Simulation summary

Formula & Symmetry & lab value & Theory & Calculated band-gap energy [eV] \\
\hline
Sr2RuC18H18Br2Cl4 & P-1 & - & r2SCAN+rVV10 & 1.34 \\
β-SiC & - & band gap 2.36 eV (3C, 298 K) & HSE & 2.22 \\
CaTeO4 & Pbcn & - & HSE & 4.35 \\
RuLa4N5 & Immm & - & r2SCAN+rVV10 & 0.00 \\
Zn5Rb2Sb4 & Cmcm & - & HSE & 0.11 \\
ZnNb4S8 & F-43m & - & r2SCAN+rVV10 & 0.17 \\
As4S3 & R3 & - & DD-r2SCANH with spin-orbit coupling & 3.30 \\
SnNaK3 & I-43m & - & r²SCAN & 0.00 \\
PbBiCuTe3 & Pnma & - & HSE & 0.90 \\
Ca3SbBO3 & P63/mmc & - & r²SCAN & 2.55 \\
Be2B2O5 & C2 & - & r²SCAN & 7.81 \\
monoclinic Bi2O3 & - & band gap 2.85 eV (α, monoclinic) & DD-RSH-CAM with spin-orbit coupling & 3.47 \\